Calculated properties

Q: What does transition-state theory on optB88-vdW//r2SCAN+rVV10 give for the reaction C8H11O2Si* + H2O → C8H12O3Si + H* at a full inhibitor layer of trimethoxy(phenyl)silane (bound by SiPh(OMe)3 + H* → SiC8H11O2* + CH4O; 2.5 per nm²) on amorphous HfO2 film surface with an areal OH density of 6.7/nm² (1.19 nm² supercell, gas pressure 10 Pa) (remark: r2SCAN+rVV10 missed its lab check on layers' densities and losses; a higher saddle may lie on the way; one patch of a glass that a learned potential made; the loss may only thin the layer; with estimated vibrations)?
A: The log₁₀ of the net reaction rate per surface site (s⁻¹) at 150 °C, side reactions ignored is -7.9, the log₁₀ of the net reaction rate per surface site (s⁻¹) at 250 °C, side reactions ignored is -5.7, the log₁₀ of the net reaction rate per surface site (s⁻¹) at 350 °C, side reactions ignored is -4.2 and the log₁₀ of the net reaction rate per surface site (s⁻¹) at 450 °C, side reactions ignored is -3.1.

Q: What does rev-vdW-DF2//r2SCAN+rVV10 give for the reaction [C6H6N]* + Si(NCO)4 → NCO* + [C6H6N]Si(NCO)3 at a full inhibitor layer of aniline (bound by aniline → C6H6N* + ½ H2; 5.4 per nm²) on clean copper (111) surface (simulation cell cross-section 1.48 nm²) (remark: not checked against measurements; a surface atom is drawn up, over an unknown barrier)?
A: The energy of the adsorbed products relative to the separated reactants is 0.71 eV.

Task: estimate the transition-state theory on rev-vdW-DF2//r2SCAN+rVV10 (no better than guessing on published processes) result for the initial uptake of MoO2Cl2 with no inhibitor on Si0.5Ge0.5(100), with OH on each dimer's Si and H on its Ge, on alternate sides of the row versus amorphous HfO2 with 6.7 OH per nm² (P_prec = 10 Pa) (remark: this method missed its lab check on sticking probabilities; first steps on ideal surfaces, not a film's selectivity; one patch of a glass that a learned potential made; this approach missed its lab check on selectivity; uptake on hydroxylated SiGe may be too low).
Answer: log10 relative uptake rate of the hydroxylated SiGe surface with respect to HfO2 at 250 °C -2.9, log10 relative uptake rate of the hydroxylated SiGe surface with respect to HfO2 at 400 °C -3.3 and log10 relative uptake rate of the hydroxylated SiGe surface with respect to HfO2 at 550 °C -3.2

Q: What does rev-vdW-DF2//r2SCAN+rVV10 give for bis(ethylcyclopentadienyl)ruthenium adsorbed on a full inhibitor layer of (dimethylamino)dimethyl(octyl)silane (bound by SiMe2(nOct)(NMe2) + H* → SiC10H23* + C2H7N; 2.8 per nm²) on amorphous SiO2 with 4.1 OH per nm² (1.45 nm² cell) (remark: not checked against measurements; one patch of a glass that a learned potential made; the slab has a lower form)?
A: The molecular ΔE_ads (negative for binding) is -1.05 eV.

Task: estimate the transition-state theory on rev-vdW-DF2//r2SCAN+rVV10 result for the reaction [C2H5O]* + MoCl5 → Cl* + [C2H5O]MoCl4 at a full inhibitor layer of ethanol (bound by EtOH + OH* → C2H5O* + H2O; 4.7 per nm²), less one molecule per cell, on amorphous Ta2O5 film surface with an areal OH density of 4.7/nm² (1.27 nm² supercell, gas pressure 10 Pa) (remark: not checked against measurements; from a constrained structure, not a true saddle; in the adsorbed product the ligand only bridges to the surface; one patch of a glass that a learned potential made; the slab has a lower form; the top may be a constrained point on the way into the layer; with estimated vibrations).
Answer: log10(k_rev/s⁻¹) at 400 °C 5.0

Task: estimate the transition-state theory on r2SCAN+rVV10 result for the reaction Ru(EtCp)(NC4H4) → Ru(EtCp)* + NC4H4* (Ru(EtCp)(NC4H4) = (ethylcyclopentadienyl)(pyrrolyl)ruthenium) on TiN(100) (clean surface) (1.16 nm² supercell, gas pressure 10 Pa) (remark: this method missed its lab check on sticking probabilities; a higher saddle may lie on the way; a lower, reacted state exists; an approximate top, which may be no true saddle; with estimated vibrations).
Answer: Arrhenius activation energy of the surface reaction starting from the adsorbed state at 250 °C 1.10 eV, log10 of the first-order pre-exponential factor for reaction of the adsorbed species in s⁻¹ at 250 °C 13.2, base-10 logarithm of the unimolecular rate constant from the adsorbed state in s⁻¹ at 250 °C 2.6, log10(k_rev/s⁻¹) at 250 °C -7.1 and log10 of the reaction probability per impingement at T = 250 °C -0.7

Q: What does r2SCAN+rVV10 give for the reaction Hf(MeCp)2Me(OMe) → Hf(MeCp)2(OMe)* + Me* (opening one of the surface's Si-N bonds; Hf(MeCp)2Me(OMe) = methoxo(methyl)bis(methylcyclopentadienyl)hafnium) on amorphous Si3N4 with 4.3 F and 4.3 NH per nm² (1.16 nm² cell) (remark: this method missed its lab check on barriers; its edge-sharing tetrahedra may be unusually reactive; one patch of a glass that a learned potential made; the saddle may be that of another motion; the slab has a lower form)?
A: The E_a from the adsorbed state is 1.25 eV and the saddle-point energy relative to the isolated reactants is 0.22 eV.

Task: estimate the transition-state theory on rev-vdW-DF2//r2SCAN+rVV10 result for the reaction Si-H* + RuO4 → Si-(RuO4·H)* on (110)-oriented silicon terminated with one hydrogen per topmost surface atom (1.25 nm² supercell, gas pressure 10 Pa) (remark: this method missed its lab check on sticking probabilities; a lower path may exist; a lower, reacted state exists).
Answer: log10(k_rev/s⁻¹) at 250 °C -8.5 and log10 of the reaction probability per impingement at T = 250 °C -1.8

Task: estimate the transition-state theory on optB88-vdW//r2SCAN+rVV10 result for bis(cyclopentadienyl)dihydridomolybdenum adsorbed on a full inhibitor layer of aniline (bound by aniline → C6H6N* + ½ H2; 2.7 per nm²), less one molecule per cell, on clean tungsten (110) surface (simulation cell cross-section 1.48 nm²) (remark: not checked against measurements; with estimated vibrations).
Answer: Arrhenius activation energy E_a,des for desorption of the intact molecule, T = 250 °C 1.74 eV, lg(k_des/s⁻¹), molecular desorption, T = 150 °C -2.8, lg(k_des/s⁻¹), molecular desorption, T = 250 °C 1.2 and lg(k_des/s⁻¹), molecular desorption, T = 350 °C 3.8

Task: estimate the transition-state theory on r2SCAN+rVV10 result for bis(cyclopentadienyl)dimethylhafnium adsorbed on a full inhibitor layer of bis(dimethylamino)dimethylsilane (bound by SiMe2(NMe2)2 → SiC6H17N2* + ½ H2; 1.9 per nm²), less one molecule per cell, on clean ruthenium (0001) surface (simulation cell cross-section 1.57 nm²) (remark: not checked against measurements; with estimated vibrations).
Answer: Arrhenius activation energy E_a,des for desorption of the intact molecule, T = 250 °C 1.72 eV, log10 of the pre-exponential factor for molecular desorption in s⁻¹ at 250 °C 20.3, lg(k_des/s⁻¹), molecular desorption, T = 150 °C -0.2, lg(k_des/s⁻¹), molecular desorption, T = 250 °C 3.8 and lg(k_des/s⁻¹), molecular desorption, T = 350 °C 6.4

Q: What does optB88-vdW//r2SCAN+rVV10 give for SiCl4 adsorbed on Si0.5Ge0.5(100)-(2×1), with one H on each dimer atom (1.22 nm² cell) (remark: not checked against measurements; one random arrangement of the alloy)?
A: The molecular ΔE_ads (negative for binding) is -0.43 eV.

Task: estimate the RPBE//r2SCAN+rVV10 result for H2 adsorbed on a full inhibitor layer of methanesulfonic acid (bound by MeSO3H → CH3SO3* + ½ H2; 5.9 per nm²) on bare Mo(110) (1.54 nm² cell) (remark: r2SCAN+rVV10 missed its lab check on layers' densities and losses).
Answer: molecular ΔE_ads (negative for binding) 0.18 eV

Task: estimate the RPBE//r2SCAN+rVV10 result for the reaction MoO2Br* + H2 → MoHOBr(OH)* on disordered RuO2 layer on Ru(0001), with 3.8 OH per nm² (a model of ruthenium's native oxide), carrying the product of O-H* + MoO2Br2 → O-MoO2Br* + HBr (simulation cell cross-section 1.57 nm²) (remark: not checked against measurements; its electronic state is in doubt; one patch of a glass that a learned potential made).
Answer: E_a from the adsorbed state 1.29 eV, saddle-point energy relative to the isolated reactants 1.30 eV and energy of the adsorbed products relative to the separated reactants 0.42 eV

Q: What does transition-state theory on rev-vdW-DF2//r2SCAN+rVV10 give for the reaction Hf(NMe2)4 → Hf(NMe2)3* + NMe2* (Hf(NMe2)4 = tetrakis(dimethylamido)hafnium) at a full inhibitor layer of acetic acid (bound by AcOH → C2H3O2* + H*; 3.2 per nm²), less one molecule per cell, on pristine C54-TiSi2(001) (1.57 nm² supercell, gas pressure 10 Pa) (remark: not checked against measurements; a higher saddle may lie on the way; no saddle was found; the product can fall back, so it assumes a further step that takes 1 s; the products lie above the transition state; the slab has a lower form; with estimated vibrations)?
A: The log₁₀ of the net reaction rate per surface site (s⁻¹) at 150 °C, side reactions ignored is -25.7.

Q: What does HSE06-D3(BJ)//r2SCAN+rVV10 give for the reaction [C6H6N]* + Hf(NMe2)4 → NMe2* + [C6H6N]Hf(NMe2)3 (Hf(NMe2)4 = tetrakis(dimethylamido)hafnium) at a full inhibitor layer of aniline (bound by aniline + OH* → C6H6N* + H2O; 4.9 per nm²), less one molecule per cell, on hydroxylated wurtzite ZnO(0001), with 5.6 bridging OH per nm² (1.44 nm² cell) (remark: not checked against measurements; a surface atom is drawn up, over an unknown barrier; other bonds change too; the polar slab has an unscreened field)?
A: The ΔE, separated reactants → separated products is 3.22 eV.

Task: estimate the transition-state theory on optB88-vdW//r2SCAN+rVV10 result for the reaction Ru(tmm)(CO)3 → Ru(tmm)(CO)2* + CO (Ru(tmm)(CO)3 = tricarbonyl(trimethylenemethane)ruthenium) on 4H-SiC(0001), with one H on each top Si atom (0.98 nm² cell, gas at 10 Pa) (remark: r2SCAN+rVV10 missed its lab check on sticking probabilities; on the hexagonally stacked one of this polytype's two terraces).
Answer: log₁₀ of the net reaction rate per surface site (s⁻¹) at 150 °C, side reactions ignored -15.4, log₁₀ of the net reaction rate per surface site (s⁻¹) at 250 °C, side reactions ignored -12.2, log₁₀ of the net reaction rate per surface site (s⁻¹) at 350 °C, side reactions ignored -10.0 and log₁₀ of the net reaction rate per surface site (s⁻¹) at 450 °C, side reactions ignored -8.4